RuMoN2 (space group R-3m), under 2 GPa pressure by DFT-r2SCAN => DOS within ~0.2 eV of E_F 0.719 states/eV per atom, avg. Fermi velocity v_F 4.457 10⁵ m/s
Pb3ZnS4 (space group R-3m) by PBE+D3(BJ) (remark: without LO-TO splitting) => maximum zone-center phonon frequency (no LO-TO splitting) 252 cm⁻¹